DFT results

Q: What does r²SCAN give for Cd$_{5}$S$_{4}$Se (I4/m) (-1% uniaxial strain along [001])?
A: The onset of strong absorption (10 per μm) is 2.781 eV, the reflectance at 589 nm is 27.83 %, the refractive index at 589 nm is 3.233, the extinction coefficient at 589 nm is 0.020, the refractive index at 193 nm is 1.567 and the extinction coefficient at 193 nm is 1.865.

Q: What does HLE17 give for C2N2Te3 (Pnma) (at 0.5 GPa)?
A: The calculated band gap is 1.68 eV.